Calculated properties

| Compound | Symmetry | Case | Functional | Remark | Result |
|---|---|---|---|---|---|
| clean Ru(0001) | - | reaction SiH(NMe2)3 → Si(NMe2)3* + H* (SiH(NMe2)3 = tris(dimethylamino)silane) at a full inhibitor layer of aniline (bound by aniline → C6H6N* + ½ H2; 1.9 per nm²), less one molecule per cell,, 1.57 nm² surface unit cell, gas-phase pressure of 10 Pa | transition-state theory on r²SCAN+rVV10 | not checked against measurements; an upper limit; with estimated vibrations | log10 of the net rate per site in s⁻¹, ignoring competing reactions (150 °C) 4.3; log10 of the net rate per site in s⁻¹, ignoring competing reactions (250 °C) 4.3; log10 of the net rate per site in s⁻¹, ignoring competing reactions (350 °C) 4.2 |
| amorphous oxide with a metal composition of In:Ga:Zn = 1:2:1 | - | Ga atom (bonded to 5 O at 1.90 to 1.95 Å), melt-quench model no. 3, without defects | LAK on r²SCAN geometries | such values missed their lab check; a learned potential made the glass | quadrupole coupling C_Q of ⁷¹Ga 22.8 MHz |
| α-AlF₃, (112̄0) surface | - | reaction Al* + F* + Hacac(g) → Al(acac)* + HF(g) at a top Al atom (originally bonded to 5 F), surface unit cell of 1.39 nm² | ωB97M-V//r²SCAN+rVV10 | not checked against measurements | reaction energy of the ligand's uptake -1.58 eV |
| ZrN | Fm3̄m | suspended (100)-oriented film, 0.92 nm in thickness,, conduction along [001] at 300 K, 4 atomic planes thick | RPBE on rescaled r²SCAN geometries | not checked against measurements | ballistic conductance per width 11.1 G₀/nm; ballistic conductance per cross-sectional area 0.935 ×10¹⁵ S/m²; ratio to the bulk's ballistic conductance per area 0.908; ratio to the bulk's conductivity (at the same constant relaxation time) 0.773 |
| amorphous oxide with a metal composition of In:Ga:Zn = 3:2:1 | - | O atom (neighbours Ga at 1.87 Å (which has 3 O), Zn at 1.91 Å (4 O), Zn at 1.98 Å (4 O), In at 2.44 Å (6 O); 3.86 Å from the defect) at an O vacancy (charge +1; the missing O was bonded to 1 In and 2 Ga; nearest metals In at 2.1 Å, Ga at 2.2 Å, Ga at 2.4 Å, Ga at 3.2 Å and In at 3.8 Å) | HSE06 on r²SCAN geometries | a learned potential made the glass; this form is never the stable one in HSE06 | net s spin on the atom (in its PAW sphere) 0.005 electrons; net p spin on the atom (in its PAW sphere) 0.043 electrons |
| ZnO (P63mc) with Sb on 1.39% of the Zn sites (5.9×10²⁰ cm⁻³) | - | periodic array of neutral dopants, at the undoped r2SCAN lattice, site symmetry 3m, no spin-orbit coupling | r²SCAN | the same calculation in HSE06 missed its lab check; another form is close in energy, and other methods may prefer it | computed change in the band gap (undoped host with as many electrons in jellium) -0.012 eV; rise of the absorption edge (undoped host with as many electrons in jellium) 0.947 eV; optical effective mass (undoped host with as many electrons in jellium) 0.395 m_e; unscreened plasma energy (undoped host with as many electrons in jellium) 1.43 eV |
| the gas-phase reaction Si(CH3)2(N(CH3)2)2 + SiF(OSiH3)3 → SiF(CH3)2(N(CH3)2) + Si(OSiH3)3(N(CH3)2) | - | second reactant: a molecular model of a fluoride; surface modeled: silica | ωB97M-V//ωB97X-D3(BJ) | not checked against measurements | activation enthalpy at 298 K (from separated reactants, singlet path) 57.9 kJ/mol |
| AlMe2Cl adsorbed on hydroxylated monoclinic HfO2(001), with 7.6 bridging OH per nm² | - | not dissociated, surface concentration 0.95E14 cm-2 | RPBE-D3//r²SCAN+rVV10 | not checked against measurements; counts from the monomer, though the vapour can be largely dimers | adsorption energy (negative if bound) -1.75 eV |
| clean W(110) | - | (tert-butylimido)tris(dimethylamido)tantalum adsorbed, 1.13 nm² surface unit cell | optB88-vdW//r²SCAN+rVV10 | not checked against measurements | molecular adsorption energy (negative if bound) -4.01 eV |
| bare α-Al2O3(0001) | - | ligand transfer O* + Hhfac → O-H* + hfac*, which hands hfac to a top Al atom (originally bonded to 3 O), 1.37 nm² cell | ωB97M-V//r²SCAN+rVV10 | not checked against measurements; a barrierless path may exist; a higher saddle may lie on the way; a lower path may exist; the saddle covers only a later part of the step; the saddle may be that of another motion | activation barrier (from the start of the path) 0.60 eV; transition-state energy (relative to the separated reactants) -2.23 eV; overall barrier (largest rise from any state to a later one) 0.60 eV |
| low-density a-InGaZnO₄ (ρ = 5.53 g/cm³) | - | O atom (neighbours Ga at 1.85 Å (which has 4 O), In at 2.08 Å (5 O), In at 2.19 Å (4 O); 3.0 Å from the defect) at an O vacancy holding one H (charge 0; as H on metal; the missing O was bonded to 2 In and 1 Ga; nearest metals In at 1.9 Å, Ga at 2.0 Å, In at 2.2 Å, Zn at 3.9 Å and Zn at 3.9 Å) | r²SCAN | a learned potential made the glass; this form is never the stable one in HSE06 | net s spin on the atom (in its PAW sphere) 0.007 electrons; net p spin on the atom (in its PAW sphere) 0.049 electrons |
| amorphous In-Ga-Zn oxide (In:Ga:Zn = 1:3:2) | - | O atom (bonded to 1 Ga and 3 Zn; 3.16 Å from the defect) at an O vacancy (charge +2; the missing O was bonded to 1 In, 1 Ga and 1 Zn; nearest metals Zn at 2.4 Å, In at 2.5 Å, Ga at 2.8 Å, Zn at 3.1 Å and Zn at 3.3 Å) | HSE06 on r²SCAN geometries | such values missed their lab check; a learned potential made the glass | quadrupole coupling C_Q of ¹⁷O 2.86 MHz |
| α-cristobalite SiO2(101) with 4.9 single silanols per nm² | - | surface Si atom (bonded to 3 O, and to N of the adsorbate; 1.4 Å below the adsorbate-free surface's top heavy atom) beside the adsorbed product of the step OH* + aniline → NHPh* + H2O, coverage 0.61 per nm² | r²SCAN ΔSCF on r²SCAN+rVV10 geometries | its lab check passed, but had no case like this; the product may have lower forms | core-level Si 2p3/2 binding energy (from the vacuum level of the adsorbate-free surface, calibrated to one measured line) 108.25 eV; core-level Si 2p3/2 binding-energy shift (relative to the substrate's own line) -0.39 eV; initial-state part of the Si 2p3/2 shift (relative to the substrate's own line) -0.18 eV; final-state (screening) part of the Si 2p3/2 shift (relative to the substrate's own line) -0.21 eV |
| amorphous oxide with a metal composition of In:Ga:Zn = 2:1:1 | - | O atom (bonded to 1 In, 1 Ga and 1 Zn at 1.88 to 2.09 Å), melt-quench model no. 5, without defects | LAK on r²SCAN geometries | such values missed their lab check; a learned potential made the glass | quadrupole coupling C_Q of ¹⁷O 5.02 MHz |
| rocksalt CaO | Fm3̄m | - | r²SCAN+rVV10 with PBEsol's Born charges and ε∞ | - | static dielectric constant (at 0 K) 14.2 |
| single Pd atom on a freestanding h-BN sheet, one layer thick, with one B atom removed | - | - | HSE06+rVV10 on r²SCAN+rVV10 geometries | not checked against measurements; leaving the opening costs more | barrier to pass through the sheet from where it lands 1.65 eV |
| gaseous SnF3(PMe3) | - | name: trifluoro(trimethylphosphine)tin | ωB97M-V//ωB97X-D3(BJ) | not checked against measurements | adiabatic electron affinity (the anion is in loosely held pieces) 3.53 eV |
| decomposition of adsorbed C₂H₅ to adsorbed CH₃ and adsorbed CH₂ on Co/Si-terminated CoSi(100) | - | - | rev-vdW-DF2 | this method missed its lab check | activation barrier from the adsorbed reactant 1.32 eV |
| bulk ZrF4 | C2/c | etch reaction ZrF4(s) + HCOOH(g) → ZrF3(HCOO)(g) + HF(g) | ωB97M-V//r²SCAN+rVV10 | only r2SCAN+rVV10 has a lab check's verdict | overall reaction energy per atom removed 2.83 eV |
| Al(CH2CHCH2)I2 adsorbed on Al/Rh-terminated RhAl(110) | - | - | optB88-vdW//rev-vdW-DF2 | the same calculation in rev-vdW-DF2 missed its lab check on binding energies; some starts fell apart, so it may be short-lived | harmonic free energy of adsorption at 10 Pa (200 °C) -1.91 eV; harmonic free energy of adsorption at 10 Pa (300 °C) -1.61 eV; harmonic free energy of adsorption at 10 Pa (400 °C) -1.31 eV |
| amorphous indium gallium oxide with an atomic In:Ga ratio of 3:1 | - | O atom (bonded to 4 In; 2.90 Å from the defect) at interstitial H (charge -1; as H on metal; nearest metals Ga at 1.5 Å, In at 2.3 Å, In at 2.5 Å, In at 3.3 Å and Ga at 3.4 Å) | r²SCAN | not checked against measurements; a learned potential made the glass; usually not the lowest form at this charge; includes a lasting rearrangement of the glass; without the cell's charged background, about 0.2 eV higher per unit of positive charge; with the core hole its sign may differ | initial-state O 1s binding-energy shift (relative to its element's mean in the defect-free film) 0.20 eV; initial-state O 1s binding-energy shift (relative to the same atom without the defect) -0.01 eV |
| H/Cu(100) with 1.0 H atoms nm⁻² adsorbed on the originally clean surface | - | reaction H(g) → H(surface), surface unit cell of 1.01 nm² | rev-vdW-DF2//r²SCAN+rVV10 | r2SCAN+rVV10 missed its lab check | mean reaction energy (from zero up to this coverage) -2.53 eV |
| Mo3Al | Pm-3n | Mo on Al's site | r²SCAN + dilute-defect thermodynamics with r²SCAN vibrations | not checked against measurements | log10 of the equilibrium concentration per lattice site at 400 °C (stoichiometric crystal) -9.4; log10 of the equilibrium concentration per lattice site at 400 °C (0.2 at.% excess Al) -16.0; log10 of the equilibrium concentration per lattice site at 400 °C (0.2 at.% excess Mo) -2.7 |
| gaseous W(CO)5 | - | name: pentacarbonyltungsten | ωB97M-V//ωB97X-D3(BJ) | not checked against measurements; far from the other functionals | vertical ionization energy 8.08 eV; adiabatic ionization energy 7.90 eV |